Simulation summary

GGA-PBEsol run on HfTiS4, Nb substituting for Hf in a sheet, 1 in 6 (remark: doubtful) finished: substitution energy = 1.65 eV
HSE run on Al₇InP₂As₆ (space group Pm), substitutional Pb impurity at the Al site (Pb_Al) (site 6 of 7), 1 in 14 (remark: doubtful: it includes the strain energy of another functional's geometry) finished: substitution energy = 2.45 eV
r2SCAN+D3(BJ) run on Hf5S6Te4 (space group P3m1), P substituting for S (site 2 of 6), 1 in 18 finished: substitution energy = 2.71 eV
BLYP run on CuPd₃Ba₈ (space group R-3m), substitutional Pt impurity at the Pd site (Pt_Pd), 1 in 6 (remark: doubtful: it includes the strain energy of another functional's geometry) finished: substitution energy = -0.69 eV